First-principles data

compound & space group & case & method & remark & result \\
\hline
m-hafnium oxide & - & S$_\text{O}$, O site with 3 Hf ligands, mean bond length 2.08 Å, net spin moment 1 μB when the charge is +3 and 0 μB when it is +2 & HSE06 & it has rearranged away from the named sites; one charge is never the lowest (negative U); the host also self-traps holes; such energies were too low in their lab check & Franck-Condon photoionization energy for hole release from charge +3 2.39 eV \\
β-Si3N4 & P63/m & Re on Si's site, net spin 0 μB at charge -1 and 1 μB at charge -2, in a metastable form at charge -2 & HSE06 & one charge is never the lowest (negative U); such energies were too low in their lab check & E$_{abs}$ for electron photoemission to the conduction band from q = -2 (vertical) 1.74 eV; E$_{em}$^vert (h⁺ capture, initial q = -2) 4.03 eV; Franck-Condon photoionization energy for hole release from charge -1 5.75 eV \\